Q: What does r2SCAN+D3(BJ)-ATM give for a (100)-oriented surface of YInV₂O₈ in I4̄m2 (10.5 Å film)?
A: The calculated band gap is 3.01 eV.

Q: What does r2SCAN give for GaAl₂B₂N₅ in Imm2?
A: The energy of formation is -1.05 eV per atom.

Task: estimate the HISS result for a (100)-oriented surface of Mg₄Ag₃ in I4/mmm (8.3 Å film).
Answer: work function 3.71 eV

Task: estimate the MS-PBEl result for Bi on the Se site (6-fold site) in SrYAuSe₃ in Cmcm (1 in 18).
Answer: calculated widest gap near the Fermi level 0.898 eV and calculated gap between filled and empty levels 0.000 eV

Q: What does PBEsol give for ordered Zn₀.₅Cd₀.₅O₂ in P2₁/c?
A: The energy of formation is -0.69 eV per atom.

Q: What does r2SCAN give for Sc₃Rh₂PdGa₃ in P6̄2m?
A: The energy of formation is -0.92 eV per atom.

Q: What does LDA give for a (100)-oriented surface of Sc₂In₃ in P4/m (10.6 Å film)?
A: The work function is 4.01 eV.

Q: What does HSE06 give for a neutral Zn monovacancy in YZrZn₄ in F4̄3m (24-atom cell, from the pure elements) (remark: doubtful: it includes the strain energy of another functional's geometry)?
A: The defect formation energy is 1.57 eV.

Task: estimate the rev-vdW-DF2 result for a two-dimensional (2D) nanosheet of alpha-SnO (3 layers).
Answer: cleavage energy 0.42 J/m²

Q: What does HSE06 give for a neutral Hg-on-Cd antisite (next to 3 S and 1 Te) in Cd4HgS3Te2 in Cm (30-atom cell, from the pure elements)?
A: The defect formation energy is 0.96 eV.

Task: estimate the r2SCAN result for a (100)-oriented surface of Rb₂VCl₃F in Immm (6.3 Å film) (remark: not the ground state).
Answer: electron affinity 1.59 eV

Q: What does r2SCAN give for a neutral Au monovacancy (next to 6 Au, 4 Fr and 4 Rb) in FrRb₂Au₃ in P4/mmm (24-atom cell, from the pure elements)?
A: The defect formation energy is 0.40 eV.

Task: estimate the HSE06 result for a (100)-oriented surface of Fe₂CoPt in I4̄m2 (7.2 Å film).
Answer: work function 4.21 eV

Q: What does WC give for the (001) surface of CdZrF6 in Fm-3m (4.2 Å film)?
A: The ionization potential is 8.92 eV.

Task: estimate the MACE-MPA-0 (machine-learned potential) result for Co2Ag2Cu3 in C2/m.
Answer: energy of formation 0.22 eV per atom

Q: What does vdW-DF3-opt1 give for a film with its surfaces parallel to the (112̄0) planes of Mg₄Pt₂GaGe (about 11 Å thick (on the ordered crystal's own axes), with Hg for the outermost Mg) (remark: doubtful)?
A: The density of states within about 0.2 eV of the Fermi level is 0.342 states/eV per atom.

Q: What does SevenNet-l3i5 (machine-learned potential) give for the (100) surface of KNaNbOF5 in P4/nmm (11.9 Å film)?
A: The surface energy is 0.26 J/m².

Q: What does PBEsol give for AgInS₂ in Pmn2₁?
A: The energy of formation is -0.37 eV per atom.

Task: estimate the PBEsol result for TiRu₄Ge₃ in Pmmm.
Answer: volume 13.6 Å³ per atom

Task: estimate the PBEsol result for the (101) surface of Au5Zn4Ge in P4/mmm (6.3 Å film).
Answer: surface energy 0.94 J/m²

Task: estimate the HISS result for a (100)-oriented surface of YCuAs₂ in I4/mmm (9.6 Å film).
Answer: calculated band gap 0.00 eV

Q: What does vdW-DF2 give for a (110)-oriented surface of CrMnAl₂ in P4mm (4.1 Å film) (remark: doubtful)?
A: The work function is 4.69 eV.

Task: estimate the r2SCAN+SOC result for Y on the Hf site in HfNb₂C₂ in C2/m (1 in 7).
Answer: density of states within about 0.4 eV of the Fermi level 0.333 states/eV per atom

Task: estimate the r2SCAN result for FeSeS in P21/c.
Answer: lattice constant a 5.784 Å, lattice constant b 5.581 Å and lattice constant c 5.777 Å

Task: estimate the N12 result for Cl on the Se site in Y₄AsSe₃ in Pm3̄m (1 in 12).
Answer: density of states within about 0.4 eV of the Fermi level 0.481 states/eV per atom

Q: What does PET-OMAD-S (machine-learned potential) give for Nb₂CuSi₂ in Immm (remark: without LO-TO splitting)?
A: The top optical phonon is 448 cm⁻¹.

Task: estimate the HSE06 result for a neutral Pt-on-Se antisite (site 3 of 4) in a sheet of Hf2PtSe4Te2 (27-atom cell).
Answer: ionization potential 5.21 eV

Task: estimate the HSE06 result for a neutral Mn-on-Ge antisite defect in CaMnGe₂O₇ in C2 (33-atom cell).
Answer: calculated widest gap near the Fermi level 2.200 eV, calculated gap between filled and empty levels 2.200 eV, net spin moment of the cell 12 μB and largest spin moment on one atom 2.814 μB

Task: estimate the HSE06 result for a (001)-oriented surface of Na₄UO₅ in I4/m (6.9 Å film).
Answer: surface energy 0.52 J/m²

Q: What does AM05 give for a neutral Zn monovacancy (next to 4 Pt and 4 Zn) in La₂Pt₅Zn₅ in Pmmm (24-atom cell, from the pure elements) (remark: doubtful: it includes the strain energy of another functional's geometry)?
A: The defect formation energy is 1.76 eV.

Task: estimate the LDA result for a two-dimensional (2D) nanosheet of Sc₂S₂BrI (remark: doubtful).
Answer: electron affinity 4.42 eV

Q: What does HSE06 give for a (001)-oriented surface of Pd₇InSb₂As₂ in C2/m (15.1 Å film) (remark: doubtful: it includes the strain energy of another functional's geometry)?
A: The surface energy is 1.29 J/m².